DFT results

[r²SCAN] Y₂C [#194]: worst-axis ρ_0λ = 43.0 ×10⁻¹⁶ Ω m², charge-current spin polarization P_j = -3 %
[r²SCAN] Ce₅Y₂O₁₃ [#160]: in-plane electron effective mass m*_ab = 7.9 m0
[r2SCAN+U+rVV10] CsMnBr3 [R-3m]: theoretical band gap = 4.0 eV
[r²SCAN] Cu₄HfSe₄ [#121]: second-order elastic constant C11 = 103 GPa, second-order elastic constant C12 = 43.5 GPa, second-order elastic constant C13 = 50.9 GPa, second-order elastic constant C33 = 100 GPa, second-order elastic constant C44 = 32.9 GPa, second-order elastic constant C66 = 40.2 GPa
[r²SCAN] ordered Ba₀.₅Sr₀.₅AgIn [#164]: Drude plasma frequency = 3.88 eV, √⟨v_F²⟩ = 5.41 ×10⁵ m/s, ρ_0λ product = 19.6 ×10⁻¹⁶ Ω m², smallest intraband plasma frequency = 1.74 eV, highest plasma frequency ω_p in any direction = 4.59 eV, resistivity scaling figure of merit ρλ for the best axis = 13.9 ×10⁻¹⁶ Ω m²
[r²SCAN] MgZr₂Cu₂ [#136]: second-order elastic constant C11 = 147 GPa, second-order elastic constant C12 = 83.3 GPa, second-order elastic constant C13 = 82.4 GPa, second-order elastic constant C33 = 164 GPa, second-order elastic constant C44 = 37.3 GPa, second-order elastic constant C66 = 60.8 GPa
[r2SCAN+rVV10] Rb₂Nd₂PaSe₆ [#12]: electron DOS mass m_de = 1.3 m0, effective DOS N_c (T = 300 K) = 3.9e+19 cm⁻³, energy distance to the next-lowest conduction band with the same spin orientation = 0.01 eV, opposite-spin CB edge relative to the overall CB minimum = 0.08 eV, hole DOS effective mass = 12 m0, effective density of states in the valence band at room temperature = 1e+21 cm⁻³
[r2SCAN+U+rVV10] Mo₆PCl₁₇ [#44]: 4d-projected electron count per Mo site in the occupied bands = 4.6, barycentre of the filled part of the Mo 4d band referenced to the valence band edge E_v = -3.17 eV, 3p-projected electron count per P site in the occupied bands = 3.8, barycentre of the filled part of the P 3p band referenced to the valence band edge E_v = -2.57 eV, 3p-projected electron count per Cl site in the occupied bands = 5.3, barycentre of the filled part of the Cl 3p band referenced to the valence band edge E_v = -2.74 eV